First-principles data

amorphous TiO2 with 4.1 OH per 100 Å² of surface, reaction Ru(tmm)(CO)3 → Ru(tmm)(CO)2* + CO (Ru(tmm)(CO)3 = tricarbonyl(trimethylenemethane)ruthenium) at a full inhibitor layer of bis(dimethylamino)dimethylsilane (bound by SiMe2(NMe2)2 + H* → SiC4H12N* + C2H7N; 2.0 per nm²), less one molecule per cell,, surface cell area 1.46 nm², p = 10 Pa by transition-state theory on rev-vdW-DF2//r2SCAN+rVV10 (remark: not checked against measurements; one patch of a glass that a learned potential made; with estimated vibrations) -> lg(r_net / s⁻¹) per site, competing pathways excluded, T = 150 °C -14.2, lg(r_net / s⁻¹) per site, competing pathways excluded, T = 250 °C -11.7, lg(r_net / s⁻¹) per site, competing pathways excluded, T = 350 °C -9.9
clean (0001)-oriented ruthenium surface, one impact of a neutral 25 eV Ar atom, incident along the normal, aimed at a point 0.1 Å from the middle of the widest gap between the top atoms, on a line that passes 1.46 Å from Ru at the top and 1.58 Å from Ru at the top, slab at 0 K, at the moment of the greatest force on the projectile by RPBE on r2SCAN geometries (remark: not checked against measurements; one trajectory, not a mean) -> potential energy with respect to the substrate at rest and the projectile at infinite separation 15.90 eV
W (110), bare, reaction C6H6N* + H2O → aniline + OH* at a full inhibitor layer of aniline (bound by aniline → C6H6N* + ½ H2; 2.0 per nm²), surface cell area 1.48 nm², p = 10 Pa by transition-state theory on r2SCAN+rVV10 (remark: this method missed its lab check on layers' densities and losses) -> kB T² d ln k_des/dT for the gaseous product at 250 °C 2.88 eV, log10 of the frequency factor for desorption of the gaseous product in s⁻¹ at 250 °C 20.1, 250 °C desorption rate constant of the gaseous product, as log10(k/s⁻¹) -7.6
the gas-phase dissociative electron attachment e⁻ + InMe(OH2) → In(OH2) + CH3⁻ by PBE0-D3(BJ)//ωB97X-D3(BJ) (remark: not checked against measurements) -> thermodynamic energy threshold E_thr at 0 K 2.30 eV
EtOH adsorbed on α-quartz SiO2(0001) with 9.7 geminal silanols per nm², molecular adsorption, coverage 0.70 nm⁻² by rev-vdW-DF2//r2SCAN+rVV10 (remark: the same calculation in r2SCAN+rVV10 missed its lab check) -> adsorption energy, defined as E(adsorbate/surface) − E(surface) − E(free adsorbate) -0.66 eV
prereaction complex for gas-phase formation of Cu(SiH2Cl)ClI from CuI and SiH2Cl2 by oxidative addition (OA), multiplicity: singlet by r2SCAN-D4//ωB97X-D3(BJ) (remark: not checked against measurements) -> enthalpy relative to the separated reactants at 298 K -95.5 kJ/mol
ligand dissociation step on Rh(211) (SiH2OC(CF3)(CHC(CF3)(O))* → hfac* + SiH2*), hfac: hexafluoroacetylacetonate by rev-vdW-DF2 (remark: this method missed its lab check; further bonds break past the saddle) -> Ea from the adsorbed reactant 0.11 eV
amorphous phase of In-Ga-Zn-O with 5:1:3 cation stoichiometry, In atom (bonded to 6 O at 2.16 to 2.37 Å), no defects, quench #1 by r2SCAN with semicore states (remark: such values missed their lab check, which had only other elements; a learned potential made the glass) -> ¹¹⁵In NMR quadrupolar coupling parameter C_Q -165 MHz
alpha-Al2O3 [R-3c, #167], defect pair of an O vacancy defect and a N dopant on an O site, charge 0, spin 1/2, about C1 symmetry, nucleus: O with 4 Al at 1.85 to 1.97 Å, 3.26 Å from the atom with the most spin by PBEsol on HSE06 geometries -> a_iso(¹⁷O) -13.6 MHz, electron–nuclear dipolar coupling constant T for ¹⁷O (A∥ = A_iso + 2T) -2.86 MHz, quadrupolar coupling constant χ of oxygen-17 2.10 MHz, ∫(ρ↑ − ρ↓) dV over the atom's Voronoi cell 0.022 electrons
Co [Fm-3m, #225], Mn on a lattice site, supercell, N_sites = 108 by r2SCAN -> Bader charge on Mn 0.49 e, shortest manganese-cobalt distance 2.53 Å, distance of the manganese atom from its nominal lattice position 0.00 Å, Mn coordination number (CN) 12, trace of the relaxation volume tensor 2.7 Å3, one-third of the trace of the elastic dipole tensor 3.6 eV
amorphous Si3N4 with 4.3 NH2 and 4.3 NH per nm², bis(ethylcyclopentadienyl)ruthenium adsorbed on a full inhibitor layer of benzotriazole (bound by benzotriazole + NH2* → C6H4N3* + NH3; 3.4 per nm²), less one molecule per cell,, 1.16 nm² cell by ωB97M-V//r2SCAN+rVV10 (remark: not checked against measurements; one patch of a glass that a learned potential made; the slab has a lower form) -> molecular E_ads, negative for exothermic adsorption -1.34 eV
amorphous phase of In-Ga-Zn-O with 4:2:3 cation stoichiometry, Zn atom (bonded to 4 O; 3.08 Å from the defect) at an O vacancy holding two H (charge 0; as two H on metals; the missing O was bonded to 3 In; nearest metals In at 2.0 Å, In at 2.2 Å, In at 2.3 Å, Ga at 3.0 Å and Zn at 3.1 Å) by HSE06 on r2SCAN geometries (remark: such values missed their lab check; a learned potential made the glass) -> ⁶⁷Zn quadrupole coupling constant (C_Q) 24.8 MHz
the gas-phase dissociative electron attachment e⁻ + n-C3F7OCH3 → CF3CF2CF2OCH2 + H⁻, parent molecule: heptafluoropropyl methyl ether by B2GP-PLYP-D3(BJ)//ωB97X-D3(BJ) (remark: not checked against measurements) -> thermodynamic energy threshold E_thr at 0 K 3.70 eV
interstitial molecular N2 in low-density amorphous InGaZnO4 (ρ = 5.53 g/cm³), site: beside a void, form at q = 0: N2 molecule, metal bonds: none on either N, EC − EF = 0 eV, reference: N2(g) by HSE06 (relaxed in HSE06) (remark: a learned potential made the glass; not checked against measurements; without dispersion; one site in one model) -> formation energy in charge state 0 0.80 eV
diamond-cubic Ge, Ru on a lattice site, total spin moment of 0 μB in the 0 charge state and 1 μB in the -1 charge state by r2SCAN (remark: one charge would lose its carrier to a band; depends on the cell's size; this method missed its lab check) -> (0/-) CTL above the VBM 0.53 eV, (0/-) CTL below the CBM -0.08 eV
cobalt silicide (CoSi2) [Fm-3m, #225], cubic fluorite, shear plane (001), shear direction [100], all other σij = 0 by r2SCAN (remark: not checked against measurements; in r2SCAN an instability sets in before the peak) -> engineering shear strain γ at the ideal shear strength 29.1 %
InAl7N8 [Cm], Mo on Al's site, an ordered alloy, on the 4b site with 4 N neighbours at a mean 1.90 Å by r2SCAN -> Q_Bader(Mo), q = +3 2.32 e, Q_Bader(Mo), q = +2 2.09 e, Q_Bader(Mo), q = +1 1.82 e
Mo (110), bare, Mo(CO)6 adsorbed on a full inhibitor layer of C6H6 (bound by C6H6 → C6H5* + ½ H2; 2.6 per nm²), less one molecule per cell,, surface cell area 1.54 nm², p = 10 Pa by transition-state theory on r2SCAN+rVV10 (remark: not checked against measurements; the adsorbed molecule has taken so much charge that it has all but reacted; with estimated vibrations) -> log₁₀ of the equilibrium fractional surface coverage of the undissociated molecule at 250 °C, reactions excluded 0.0
Si3Ge:Ga (P-4m2, 12.5% of Ge sites, [Ga] = 1.5×10²¹ cm⁻³), long-range-ordered alloy, regularly spaced neutral dopants, constrained to the pristine r2SCAN cell, no SO coupling by r2SCAN (remark: not checked against measurements) -> root-mean-square matrix element for hole scattering by dopants, multiplied by the cell volume, at wavevector transfer 0.81 Å⁻¹ and 0.34 eV from the band edge 88 eV Å³
amorphous phase of In-Ga-Zn-O with 2:1:2 cation stoichiometry, O atom (bonded to 3 In and 1 Ga at 2.08 to 2.25 Å), no defects, quench #2 by HSE06 on r2SCAN geometries (remark: such values missed their lab check; a learned potential made the glass) -> NQCC C_Q for ¹⁷O 2.70 MHz
charge-compensated Mo-doped monoclinic HfO2 (P21/c) with Mo on 12.5% of the metal sites and metal vacancies on 6.25% of the metal sites, zero external stress, random alloy modelled by one Hf26Mo4O64 SQS by HSE06 (remark: not checked against measurements) -> mean electronic dielectric constant 4.40
decomposition of adsorbed SiI3OC(CH3)(CHC(CH3)(O)) to adsorbed SiI2OC(CH3)(CHC(CH3)(O)) and an adsorbed iodine atom on the silicon-terminated (011) surface of IrSi (indexed with b < a < c) by harmonic transition-state theory on rev-vdW-DF2 (remark: this method missed its lab check on barriers; the barrier may be too low, as DFT didn't follow the whole path) -> log10 of the reverse rate constant in s⁻¹ at 300 °C, per site at unit coverages -5.5, log10 of the fraction of gas-phase collisions with the surface that lead to reaction at 300 °C 0.0
heavily thallium-doped SiGe (F-43m, 1.5×10²¹ dopant atoms/cm³ on 6.25% of the germanium sites), long-range-ordered alloy, regularly spaced neutral dopants, constrained to the pristine r2SCAN cell, no SO coupling by HSE06 on r2SCAN geometries (remark: this method missed its lab check) -> optical m* (undoped host, RBA, same hole density p) 0.349 m_e, unscreened Drude plasma frequency of the pure host with equivalent rigid-band hole doping 2.41 eV
Si-I, vacancy on the Si sublattice, charge state +2 by PBEsol (remark: from a small supercell, whose images affect the defect strongly; a lower structure may have been missed; this charge state may not be the stable one) -> distance from the vacancy site to its 4 nearest Si neighbors 2.39 Å